MACE-MPA-0 (machine-learned potential) gives a neutral oxygen-site vacancy ($\mathrm{V_{O}}$) (next to 1 Ca and 1 Sn) in Ba$_{3}$CaSn$_{2}$O$_{9}$ (space group No. 164) (30-atom cell, μ$_{i}$ = μ$_{i}$(pure element)) a formation enthalpy of 0.06 eV.
LDA gives LiMn$_{3}$Pt$_{4}$Sn$_{4}$ (space group No. 215) (remark: doubtful: it includes the strain energy of another functional's geometry) a ΔE$_{mix}$ vs. F-43m LiPtSn and F-43m MnPtSn of 5.135 meV/atom.
PBEsol gives Nb$_{6}$Mo$_{5}$Pt (space group No. 71) a Debye temperature derived from elastic moduli of 402.6 K.
r2SCAN predicts that gallium at the zinc position ($\mathrm{Ga_{Zn}}$) in BaLaAu$_{2}$Zn$_{2}$ (space group No. 164) (1 out of 8) has a substitution energy of -0.30 eV.
vdW-DF-cx gives ruthenium at the zirconium position ($\mathrm{Ru_{Zr}}$) in ZrO$_{2}$ (space group No. 137) (1 out of 16) (remark: doubtful: it includes the strain energy of another functional's geometry) a substitution energy of 9.43 eV.
r2SCAN predicts that a neutral palladium-on-aluminum antisite defect ($\mathrm{Pd_{Al}}$) in NbPd$_{5}$Al (space group No. 123) (cell size N$_{atoms}$ = 28) has a near-Fermi-level density of states (DOS, window half-width ≈ 0.4 eV) of 0.261 states/eV per atom.
PET-MAD-S 1.6 (machine-learned potential) gives a neutral yttrium-on-magnesium antisite defect ($\mathrm{Y_{Mg}}$) (4-fold site) in Mg$_{4}$YCu$_{2}$ (space group No. 166) (28-atom cell, μ$_{i}$ = μ$_{i}$(pure element)) a formation enthalpy of 0.44 eV.
HSE06 gives a (110) film of HfCu$_{2}$In (approx. thickness 9 Å, Co instead of the outermost Cu) (remark: doubtful: the result may owe much to the strain of another method's geometry) a near-Fermi-level density of states (DOS, window half-width ≈ 0.2 eV) of 0.370 states/eV per atom, a spin polarisation in the vicinity of the Fermi level of 25.82 % and a maximum local spin moment of 1.799 μ_B.
PBEsol gives phosphorus at the selenium position ($\mathrm{P_{Se}}$) (site 1 of 2) in MgScSe$_{2}$ (space group No. 160) (1 out of 14) a near-Fermi-level density of states (DOS, window half-width ≈ 0.4 eV) of 0.501 states/eV per atom.
M06-2X gives a neutral tellurium-site vacancy ($\mathrm{V_{Te}}$) (site 3 of 4) in ordered Cd$_{0.8}$Zn$_{0.2}$Se$_{0.2}$Te$_{0.8}$ (space group No. 8) (cell size N$_{atoms}$ = 30) a calculated largest E$_{g}$ near the Fermi energy of 3.705 eV and a calculated highest occupied to lowest unoccupied eigenvalue gap of 3.705 eV.
HSE06 predicts that ordered HgS$_{0.4}$Te$_{0.6}$ (space group No. 119) has a calculated highest occupied to lowest unoccupied eigenvalue gap of 0.000 eV.
PBEsol gives a neutral Pt vacancy (site 3 of 3) in La2Pt4AlGe3 (space group P-4m2) (30-atom cell, from the pure elements) a formation enthalpy of 2.70 eV.
PBEsol gives tungsten at the niobium position ($\mathrm{W_{Nb}}$) (next to 3 C and 3 N) in TaNb$_{2}$CN$_{2}$ (space group No. 187) (1 out of 16) a substitution energy of 1.35 eV.
LDA predicts that a substitutional platinum atom ($\mathrm{Pt_{W}}$) in W (1 out of 32) (remark: doubtful) has a substitution energy of 0.86 eV.
HSEsol predicts that a neutral Ti vacancy (next to 8 Ru) in Ti5Ru4Cu (space group P4/m) (30-atom cell) has a near-Fermi-level density of states (DOS, window half-width ≈ 0.4 eV) of 0.448 states/eV per atom.
r²SCAN+D3(BJ) gives a sheet of GeSbTe (space group No. 52) (thickness of 2 layers) a calculated minimum direct energy gap of 1.318 eV.
PBEsol gives TaWN (space group No. 129) (remark: without LO-TO splitting) a top zone-centre optical mode of 607 cm^-1.
PBEsol gives a neutral Sc vacancy (site 1 of 2) in Sc3TiN4 (space group Cmmm) (32-atom cell, from the pure elements) a formation enthalpy of 5.34 eV.
rVV10 predicts that a sheet of MgV$_{2}$Cl$_{6}$ (space group No. 12) (thickness of 2 layers) (remark: not the ground state) has a magnetic moment of 0.67 Bohr magnetons per atom.
optB86b-vdW predicts that the (010) surface plane of Ni$_{2}$B (space group No. 62) (t$_{film}$ = 9.6 Å) has a near-Fermi-level density of states (DOS, window half-width ≈ 0.2 eV) of 0.542 states/eV per atom.
vdW-DF2 gives Pb$_{4}$Si$_{4}$Ge$_{5}$C$_{3}$ (space group No. 44) (remark: doubtful: it relaxed to a cell whose proportions differ from the given one's by over 8%) a heat of formation of 0.48 eV per atom.
r²SCAN+D3(BJ) predicts that ordered SnS$_{0.75}$Se$_{0.25}$Te (space group No. 156) has a lattice parameter along the a axis of 3.912 Å and a cell length c of 25.25 Å.
r2SCAN gives copper at the platinum position ($\mathrm{Cu_{Pt}}$) in WRhPtNi (space group No. 119) (1 out of 8) a near-Fermi-level density of states (DOS, window half-width ≈ 0.4 eV) of 0.664 states/eV per atom.
MACE-MPA-0 (machine-learned potential) predicts that the (11-20) surface plane of IrRhCoNi (space group No. 160) (t$_{film}$ = 7.9 Å) has a γ$_{surf}$ of 2.43 J m⁻².